CrCo2Ge in P4/mmm, +1.6% (110) biaxial strain | PBEsol+DMFT | maximum long-time d-shell magnetic moment in the paramagnetic phase: 2.959 μ_B | maximum equal-time d-shell moment: 3.330 μ_B
SrCuSe2 in Cmcm, -1.2% (001) biaxial strain | PBEsol+DMFT | maximum long-time d-shell magnetic moment in the paramagnetic phase: 0.000 μ_B | maximum equal-time d-shell moment: 0.426 μ_B | quasiparticle mass enhancement: 1.006
Pt5NiAg4 in P4/mmm | PBEsol+DMFT | maximum long-time d-shell magnetic moment in the paramagnetic phase: 0.451 μ_B | maximum equal-time d-shell moment: 1.091 μ_B | quasiparticle mass enhancement: 1.314
RhSbS in Pmn2_1, ε_[100] = -1.5%, uniaxial | PBEsol+DMFT | maximum long-time d-shell magnetic moment in the paramagnetic phase: 0.000 μ_B | maximum equal-time d-shell moment: 1.160 μ_B
MgTaPdAu in P4mm | PBEsol+DMFT | maximum long-time d-shell magnetic moment in the paramagnetic phase: 0.020 μ_B | maximum equal-time d-shell moment: 0.684 μ_B | quasiparticle mass enhancement: 1.005
BaRhPb3 in I4mm | PBEsol+DMFT | maximum long-time d-shell magnetic moment in the paramagnetic phase: 0.046 μ_B | maximum equal-time d-shell moment: 1.123 μ_B | quasiparticle mass enhancement: 1.043
Nb3Mn5Co3Zn in P3m1, ε_[0001] = -1.5%, uniaxial | PBEsol+DMFT | maximum long-time d-shell magnetic moment in the paramagnetic phase: 0.766 μ_B | maximum equal-time d-shell moment: 2.158 μ_B | quasiparticle mass enhancement: 1.550
SrInVF6 in P312, lattice parameters set to CaInVF6 values | PBEsol+DMFT | maximum long-time d-shell magnetic moment in the paramagnetic phase: 1.966 μ_B | maximum equal-time d-shell moment: 2.085 μ_B
CaTi2O4 in Cmcm, +0.5% (001) biaxial strain | PBEsol+DMFT | maximum long-time d-shell magnetic moment in the paramagnetic phase: 0.229 μ_B | maximum equal-time d-shell moment: 1.334 μ_B | quasiparticle mass enhancement: 1.447
TiW2CrN2 in P4mm | PBEsol+DMFT | maximum long-time d-shell magnetic moment in the paramagnetic phase: 0.037 μ_B | maximum equal-time d-shell moment: 1.797 μ_B | quasiparticle mass enhancement: 1.076
Zr5Mo in Cmmm, at 16 gigapascals | PBEsol+DMFT | maximum long-time d-shell magnetic moment in the paramagnetic phase: 0.135 μ_B | maximum equal-time d-shell moment: 1.730 μ_B | quasiparticle mass enhancement: 1.024
Fe6Co in R-3m | PBEsol+DMFT | maximum long-time d-shell magnetic moment in the paramagnetic phase: 1.901 μ_B | maximum equal-time d-shell moment: 2.399 μ_B
La2NiCuSi4 in Amm2, -1.2% (001) biaxial strain | PBEsol+DMFT | maximum long-time d-shell magnetic moment in the paramagnetic phase: 0.034 μ_B | maximum equal-time d-shell moment: 0.981 μ_B | quasiparticle mass enhancement: 1.044
Ca2CrO3Cl in P4/nmm | PBEsol+DMFT | maximum long-time d-shell magnetic moment in the paramagnetic phase: 2.863 μ_B | maximum equal-time d-shell moment: 3.014 μ_B
Ni5GeAs in P4/mmm | PBEsol+DMFT | maximum long-time d-shell magnetic moment in the paramagnetic phase: 0.061 μ_B | maximum equal-time d-shell moment: 0.996 μ_B | quasiparticle mass enhancement: 1.365
Ca2SrCuO4 in Cmmm, lattice parameters set to Ca2CdCuO4 values | PBEsol+DMFT | maximum long-time d-shell magnetic moment in the paramagnetic phase: 0.157 μ_B | maximum equal-time d-shell moment: 0.754 μ_B | quasiparticle mass enhancement: 1.501
FeCo3Pd in Imm2 | PBEsol+DMFT | maximum long-time d-shell magnetic moment in the paramagnetic phase: 1.891 μ_B | maximum equal-time d-shell moment: 2.434 μ_B
Fe5CoNi2 in I4/mmm, -1% (001) biaxial strain | PBEsol+DMFT | maximum long-time d-shell magnetic moment in the paramagnetic phase: 1.655 μ_B | maximum equal-time d-shell moment: 2.324 μ_B | quasiparticle mass enhancement: 3.404
HfZr3Co4Ni4In4 in P-43m | PBEsol+DMFT | maximum long-time d-shell magnetic moment in the paramagnetic phase: 0.729 μ_B | maximum equal-time d-shell moment: 1.526 μ_B | quasiparticle mass enhancement: 2.058
NiGaSe2 in Pmn21 | PBEsol+DMFT | maximum long-time d-shell magnetic moment in the paramagnetic phase: 0.569 μ_B | maximum equal-time d-shell moment: 1.035 μ_B | quasiparticle mass enhancement: 3.214
KV2S2O in P4/mmm, under biaxial strain of +1.6% in the (001) plane, other dimensions fixed | PBEsol+DMFT | maximum long-time d-shell magnetic moment in the paramagnetic phase: 2.082 μ_B | maximum equal-time d-shell moment: 2.461 μ_B
Cs2MoCl4IBr in I4mm | PBEsol+DMFT | maximum long-time d-shell magnetic moment in the paramagnetic phase: 1.909 μ_B | maximum equal-time d-shell moment: 2.322 μ_B
V2Pt3S6Se4 in P3m1, on the lattice of Nb2Pt3S6Se4 | PBEsol+DMFT | maximum long-time d-shell magnetic moment in the paramagnetic phase: 1.192 μ_B | maximum equal-time d-shell moment: 2.027 μ_B | quasiparticle mass enhancement: 1.925
FeCoNi in Amm2 | PBEsol+DMFT | maximum long-time d-shell magnetic moment in the paramagnetic phase: 2.000 μ_B | maximum equal-time d-shell moment: 2.458 μ_B